Formula  Space group  Method  Remark  E_form [eV/atom]
tetragonal In4ScN5  I-4m2  vdW-DF  -  -0.43
tetragonal SnAu8Si  P-42m  LDA  -  0.06
monoclinic SrSb2O4  C2/m  r2SCAN+D3(BJ)  -  -2.04
cubic FeMoCr2  Fm-3m  MACE-MPA-0 (machine-learned potential)  not the ground state  0.16